* m-ZrO2 (111) slab in vacuum (P21/c, 3 cation layers), with 4 adsorbed H2O per face in a 49 Å² surface unit cell: LDA on r²SCAN+rVV10 geometries (remark: not checked against measurements) excess energy over the bulk monoclinic (P21/c) polymorph and free H2O molecules at 0 K -265.1 meV per cation
* Mg + Zn system (two neutral atoms in free space), pair energy minus the sum of the isolated-atom energies, lowest state found: scalar-relativistic MP2 (remark: not checked against measurements) interaction energy ΔE_int at 0.2 Å 6886.7 eV, interaction energy ΔE_int at 0.25 Å 4390.8 eV, interaction energy ΔE_int at 0.3 Å 2871.5 eV, interaction energy ΔE_int at 0.35 Å 1943.0 eV, interaction energy ΔE_int at 0.4 Å 1358.3 eV, interaction energy ΔE_int at 0.45 Å 975.3 eV
* gas-phase reaction IrCp(CO)(thf) → IrCp(CO) + THF, thf: tetrahydrofuran: PBE0-D3(BJ) (remark: not checked against measurements; a ground state's spin is unsure) bond-breaking enthalpy at 298 K 97.1 kJ mol⁻¹, reaction entropy at 298 K and 1 bar 182 J/(mol K)
* AlF⁺ formation from gas-phase AlHF (e⁻ + AlHF → AlF⁺ + H + 2e⁻): B2GP-PLYP-D3(BJ)//ωB97X-D3(BJ) (remark: not checked against measurements) thermochemical threshold at 0 K 10.94 eV
* monoclinic As2Se3 (P2_1/c), interstitial Ti (Ti_i): r²SCAN+rVV10 with HSE06 band edges (remark: a lower state may be missing) E_ZPL (hole capture, initial charge +1) 1.15 eV, relaxation energy for hole capture in charge state +1 0.12 eV, mean phonon energy ħω for hole capture at q = +1 15 meV, lower bound on the HR factor for hole capture at charge +1 8.4, classical NMP hole-capture barrier (initial charge state +1) 2.12 eV, 300 K emission peak width (FWHM) for capture of a VBM hole by the +1 charge state 0.19 eV
* clean tungsten (110) surface, reaction Mo(cht)(CO)3 → C10H7MoO3* + H* (by C-H scission; Mo(cht)(CO)3 = tricarbonyl(cycloheptatriene)molybdenum) at a full inhibitor layer of bis(dimethylamino)dimethylsilane (bound by SiMe2(NMe2)2 → SiC4H12N* + C2H6N*; 1.3 per nm²), less one molecule per cell,, lateral cell area 1.48 nm², under 10 Pa of gas: transition-state theory on optB88-vdW//r²SCAN+rVV10 (remark: not checked against measurements; assumes that the H is carried off; with estimated vibrations) log10 of net reaction events per site per second at 150 °C, disregarding competing reactions 4.1, log10 of net reaction events per site per second at 250 °C, disregarding competing reactions 4.1, log10 of net reaction events per site per second at 350 °C, disregarding competing reactions 4.1
* Al in place of one Ru atom 2.1 Å below the Al/Ru-terminated RuAl(110) surface: BEEF-vdW on rescaled rev-vdW-DF2 geometries (remark: the same calculation in rev-vdW-DF2 missed its lab check on pure metals) reaction energy ΔE for host + Al(s) → Al-substituted host + Ru(s) -0.24 eV, E_seg (vs. equivalent site 4.2 Å deep, negative when this site is preferred) -0.53 eV
* CoSi2 (Fm-3m), interstitial Ru (Ru_i): DFT (r2SCAN) QTAIM atomic charge q(Ru) -0.80 e, local magnetic moment on Ru 0.0 μB, relaxation volume 8.7 Å3, d_min(Ru-Si) 2.44 Å, d_min(Ru-Co) 2.63 Å
* imidazole adsorbed on bare Mo(110), coverage 0.89 per nm², intact: r²SCAN+rVV10 minimum N-Mo distance between adsorbate N and surface Mo 2.16 Å, minimum C-Mo distance between adsorbate C and surface Mo 2.14 Å, largest C-N bond length change, adsorbed minus free molecule 0.143 Å, largest adsorption-induced change in C-C bond length 0.093 Å, largest C-H bond length change, adsorbed minus free molecule 0.018 Å
* Si(100)-2×1 fully covered by H–Si–Si–OH dimers with the same orientation along the row, reaction Si-H* + aniline → Si-NHPh* + H2, supercell area of 1.18 nm²: r²SCAN+rVV10 r(N–Si) for the bond formed, product structure 1.76 Å
* gaseous [(GaH3)2]⁺, doublet, in loosely held pieces, cation of: gallium trihydride dimer: ωB97X-D3(BJ) lowest net atomic charge on Ga from Hirshfeld population analysis 0.47 e, most positive Hirshfeld charge on a single Ga atom 0.56 e, lowest net atomic charge on H from Hirshfeld population analysis -0.04 e, most positive Hirshfeld charge on a single H atom 0.07 e, minimum stockholder (Hirshfeld) spin population at an individual Ga atom 0.37, max. Hirshfeld spin on any one Ga atom 0.38
* SiCO glass without hydrogen (carbon content 9 at.%, represented by Si42C10O64), one Ne atom: PBE0-D3(BJ) on r²SCAN+rVV10 geometries (remark: not checked against measurements; the glass is a bond-switching model) incorporation energy at the lowest-energy site (relative to the isolated gas species, negative if bound, median of 5 supercells) -0.08 eV
* a-InGaZnO4 functionalized with OH at 6.9 groups/nm², O atom (bonded to H and C, and to Ga of the surface; donating an H bond to O) of intact adsorbed iPrOH, coverage 0.86 × 10¹⁴ cm⁻²: r²SCAN ΔSCF on r²SCAN+rVV10 geometries (remark: its lab check passed, but had no case like this; one small patch, and a learned potential made the glass; the surface is metastable, as it has a lower form) E_B(O 1s) (adsorbate-free surface E_vac = 0, calibrated to one experimental line) 537.85 eV, oxygen 1s core-electron binding energy shift (ΔCEBE) from the same level in the substrate 3.30 eV, O 1s CLS in the initial-state approximation, relative to the substrate peak 1.76 eV, final-state term of ΔE_B(O 1s) relative to the substrate peak 1.54 eV
* β-Si3N4(0001) with 6.0 × 10¹⁴ cm⁻² OH and 6.0 × 10¹⁴ cm⁻² NH, reaction O-H* + MoO2Br2 → O-MoO2Br* + HBr, lateral cell area 1.50 nm², under 10 Pa of gas: transition-state theory on ωB97M-V//r²SCAN+rVV10 (remark: r2SCAN+rVV10 missed its lab check on sticking probabilities; the slab has a lower form) Arrhenius E_a of the reaction from the adsorbed state at 250 °C 0.87 eV, log10 of the surface reaction rate constant relative to the adsorbed state, k in s⁻¹, T = 250 °C 5.2, log10(k_−1/s⁻¹) for the reverse step at 250 °C 8.5, log10 of the reaction probability at 250 °C -6.0
* the reaction cyclo[CH(SiCl3)CHCHCHCH]* → (Cp)* + SiCl3* on Si-terminated TiSi(210) (axes b < c < a): RPBE//rev-vdW-DF2 (remark: not checked against measurements) surface reaction energy ΔE, each adsorbate in its own cell -1.37 eV
* HfF4(100), reaction Hf(acac)2* + 2 F* → Hf vacancy + HfF2(acac)2(g) at a top Hf atom (originally bonded to 6 F), 1.52 nm² cell: RPBE//r²SCAN+rVV10 (remark: not checked against measurements; a state may be metastable) E_des of the etch product -0.02 eV
* H atom loss from gaseous SbH2(SH) to form SbH(SH): CCSD(T)//ωB97X-D3(BJ) (remark: not checked against measurements) energy required to break the bond at T = 0 K 2.66 eV
* one Nb atom on substrate-free monolayer 1H-MoS2 with a Mo-centred vacancy complex that includes all six S neighbours, three from each face: r²SCAN+rVV10 (remark: this method missed its lab check; includes a lasting relaxation of the sheet; the empty opening is metastable) binding energy at the global-minimum site with respect to the free atom, positive if bound 8.34 eV, energy of the transition state for crossing the sheet, with the free atom as zero -7.71 eV, energy change on moving one Nb atom from the bulk to its most stable site -1.57 eV, transition-state energy for passing through the sheet, relative to bulk Nb -0.95 eV, energy at the global minimum site vs. adatom on the pristine sheet -5.68 eV, relative energy of the pass-through transition state (zero: adatom on pristine sheet) -5.05 eV
* gaseous Ru(CO)4(PH3): PBE0-D3(BJ) molecular dipole 3.51 D, E_HOMO -6.35 eV, calculated E_LUMO − E_HOMO 5.04 eV, zero-point vibrational energy 160.1 kJ mol⁻¹, standard absolute molar entropy, 298 K 472 J/(mol K), calculated harmonic wavenumber of the strongest IR absorption band 2108 cm⁻¹
* gas-phase reaction BF3(NHMe2) → BF3 + HNMe2: a collision-limit estimate on ωB97M-V//PBE0-D3(BJ) (remark: not checked against measurements) upper bound on log10(k∞/s⁻¹) at 200 °C 5.7, upper bound on log10(k∞/s⁻¹) at 300 °C 7.9, upper bound on log10(k∞/s⁻¹) at 400 °C 9.4
* aqueous [CdF2(OH)(H2O)]⁻, distorted tetrahedral, singlet: ωB97M-V/SMD//B3LYP-D4 with no outer waters IAO charge on Cd 1.58 e, IAO atomic charge averaged over the F ligands -0.90 e, IAO charge on the hydroxide ligand -0.83 e, net IAO charge on the coordinated water molecule 0.05 e, IAO partial charge of the most positively charged hydrogen atom 0.429 e
* zinc-blende AlP, Be at the Al position (Be_Al), 1E20 defects/cc, defect charge -1, free-carrier scattering off: HSE06 (partly with r²SCAN force constants) + T-matrix and Boltzmann transport (remark: the same calculation in r2SCAN missed its lab check on dopants that give free carriers) κ_L (300 K, defect mass perturbation only) 88.9 W/(m K)
* gas-phase dissociative electron attachment e⁻ + Pd(allyl)F → PdF + allyl⁻: CCSD(T)//ωB97X-D3(BJ) (remark: not checked against measurements) thermochemical threshold at 0 K 2.60 eV
* clean C54 TiSi2(001) surface, N atom (in N2; bonded to N) of reacted N2O (split into N2 (on Ti) and O (on Si and Ti)), coverage 0.64 × 10¹⁴ cm⁻²: r²SCAN on r²SCAN+rVV10 geometries (remark: the thin slab distorts; the surface is metastable, as it has a lower form; other products may be lower) ground-state q_Bader(N) 0.22 e, Bader charge on N in the core-hole state, including the charge of the hole -0.68 e, extra electrons in the adsorbate's Bader volumes with the core hole relative to the ground state (overestimate of charge transfer) 1.12